{"compound": "cubic Cr2NiS4", "space_group": "Fd-3m, No. 227", "method": "r²SCAN", "volume [A^3/atom]": 16.8}
{"compound": "orthorhombic BeH3N", "space_group": "I212121, No. 24", "method": "r²SCAN", "volume [A^3/atom]": 7.3}
{"compound": "OsScSr2O6 double perovskite", "method": "r²SCAN", "volume [A^3/atom]": 12.8}
{"compound": "Li2DyVO4", "space_group": "Cmmm", "method": "r²SCAN", "volume [A^3/atom]": 10.0}
{"compound": "tetragonal Al4Ni7Y", "space_group": "P4/mmm, No. 123", "method": "r²SCAN", "volume [A^3/atom]": 12.6}
{"compound": "LuPd2Al", "space_group": "P63/mmc", "method": "r²SCAN", "volume [A^3/atom]": 17.9}
{"compound": "tetragonal WGdRa2O6", "space_group": "I4/mmm, No. 139", "method": "r2SCAN+U", "volume [A^3/atom]": 15.7}
{"compound": "orthorhombic TiLi3NaO4", "space_group": "I222, No. 23", "method": "r2SCANh", "volume [A^3/atom]": 11.2}
{"compound": "monoclinic U2PbO4Cl4", "space_group": "P21/m, No. 11", "method": "r2SCAN+rVV10", "volume [A^3/atom]": 21.8}
{"compound": "VIrGe", "space_group": "F-43m", "method": "r²SCAN", "volume [A^3/atom]": 16.2}
{"compound": "orthorhombic Al5NiTi3", "space_group": "Imma, No. 74", "method": "r²SCAN", "volume [A^3/atom]": 15.1}
{"compound": "tetragonal ordered In0.5Al0.5Se", "space_group": "I4/mcm, No. 140", "method": "r2SCAN+rVV10", "volume [A^3/atom]": 25.3}